FeMgSb₆ (space group #12) | r2SCAN+rVV10 | maximum spin moment within an atomic sphere 2.23 μ_B
Co₂Fe (space group #123) | DFT-r2SCAN | cell volume per atom 11.3 A^3/atom
silver dithionate (space group #14) | r2SCAN shifted to the HSE06 gap | photon energy hν at the 1 per micron onset of direct absorption 5.05 eV | calculated onset energy in excess of the band gap E_g 0.23 eV | photon energy hν at the 10 per micron onset of direct absorption 5.83 eV | optical absorption coefficient for vertical transitions at a wavelength of 589 nm 0.00 per μm | ideal solar cell efficiency η (thickness L = 0.5 μm, direct absorption) 0.0 %
WV₆Nb (space group #38) | DFT-r2SCAN | elastic modulus c44 33.0 GPa | elastic modulus c55 70.7 GPa | elastic modulus c66 34.6 GPa
YScInAl (space group P4mm) | DFT-r2SCAN | density of states at the Fermi level 0.45 per eV per atom
InPd₄Sr₂Si₃ (space group #115) | DFT-r2SCAN | volume-normalised absorption cross-section of a small spherical particle in water over 400–700 nm 36 μm²/μm³ | volume-normalised absorption cross-section of a small spherical particle in water over 700–1350 nm 5.1 μm²/μm³
Mo4Mn3 (space group P6/mmm) | DFT-r2SCAN | smallest molybdenum–molybdenum separation d_min 2.38 angstrom | smallest manganese–manganese separation d_min 2.44 angstrom | nearest-neighbour Mo–Mn distance 2.74 angstrom
BaSr2Ag6 (space group P6/mmm) | DFT-r2SCAN | CIELAB lightness L* 83 | redness (a*) -2 | yellowness (b*) 4 | metric chroma C*_ab 5
WAg₂Se₄ (space group #121) | r2SCAN+rVV10 | slope of E_g versus pressure 17.7 meV/GPa | calculated bandgap volume deformation potential α_V -0.38 eV | calculated rate of change of the minimum vertical gap with the natural logarithm of volume -0.39 eV | bulk modulus under hydrostatic loading 21.5 GPa
W₂Ta (space group #139) | DFT-r2SCAN | formation energy per atom -0.12 eV atom⁻¹
V₉ZrHf₂ (space group #166) | DFT-r2SCAN | EFG tensor eigenvalue V_zz for Hf 10.8 ×10²¹ V/m² | electric field gradient asymmetry η at the hafnium nucleus 0.02 | magnitude of the Hf quadrupole coupling constant 881 MHz | highest ν_NQR(Hf) 189 MHz | EFG tensor eigenvalue V_zz for Zr 7.75 ×10²¹ V/m² | electric field gradient asymmetry η at the zirconium nucleus 0.10
V₂FeO₆ (space group #14) | r2SCAN+U | iron 3d occupation number per atom 5.6 | occupied Fe 3d band center relative to the valence band maximum -6.68 eV | vanadium 3d occupation number per atom 2.9 | occupied V 3d band center relative to the valence band maximum -4.18 eV | oxygen 2p occupation number per atom 4.9 | occupied O 2p band center relative to the valence band maximum -3.86 eV